Computed values

Ti2Pd3Ag (space group P4mm) | DFT (PBEsol) | K0 171 GPa
tetragonal ZnPtSc (space group I4mm) | PET-OMat-S (machine-learned potential) | K0 116 GPa
hexagonal SnTi4CdC2 (space group P-6m2) | PET-OMat-S (machine-learned potential) | K0 120 GPa
monoclinic Cs2TeSOF4 (space group Cm) | DFT (PBEsol) | K0 16 GPa
LuCuCd (space group P63/mmc) | hybrid DFT (HSE06) | K0 68 GPa
monoclinic GaCu2BTe2Se2 (space group C2) | PET-MAD-S 1.6 (machine-learned potential) | K0 64 GPa
Ta2Mn (space group P21/m) | HISS | K0 218 GPa
trigonal Ag2TlNaTe2 (space group P-3m1) | PET-OMAD-S (machine-learned potential) | K0 32 GPa
monoclinic PtPd3Te4 (space group C2/m) | PET-MAD-S 1.6 (machine-learned potential) | K0 94 GPa
MoCoAl2 (space group P4/mmm) | SevenNet-l3i5 (machine-learned potential) (remark: not the ground state; doubtful: it relaxed to a cell whose proportions differ from the given one's by over 8%) | K0 165 GPa
monoclinic Zr3S2Se2Te2 (space group C2/m) | rVV10 | K0 30 GPa
orthorhombic GaPdPtMg (space group Pmmm) | MACE-MPA-0 (machine-learned potential) | K0 132 GPa
tetragonal AgIr2In3 (space group P4/mmm) | DFT (PBEsol) | K0 137 GPa
Hf2MoIn (space group P4/mmm) | hybrid DFT (HSE06) | K0 131 GPa
MgCdZn2Te4 (space group R3m) | PET-MAD-S 1.6 (machine-learned potential) | K0 41 GPa
rhombohedral RhLuH6 (space group R-3m) | DFT-LDA | K0 97 GPa